Q: What does HSE06 give for Cd3ZnS3Te (Pm) ((010) plane strained biaxially by +1%) (remark: without LO-TO splitting)?
A: The ω_max(Γ) is 289 cm^-1.

Q: What does r²SCAN give for NbAl (P4/nmm)?
A: The average DOS within approximately ±0.2 eV of the Fermi level is 0.712 states/eV per atom, the average electron speed at the Fermi level is 4.074 10⁵ m/s, the orientationally averaged unscreened plasma frequency is 4.698 eV, the ab-plane unscreened plasma frequency is 4.941 eV, the c-axis Drude plasma frequency is 4.171 eV and the directionally averaged resistivity–mean free path product is 10.25 10⁻¹⁶ Ω m².

Task: estimate the HSE06+D3(BJ) result for Zr2SSe2Te (P3m1).
Answer: calculated electronic band gap 0.00 eV

Task: estimate the HSE06 result for Sr2YScPt4Zn2 (C222).
Answer: formation enthalpy -0.95 eV/atom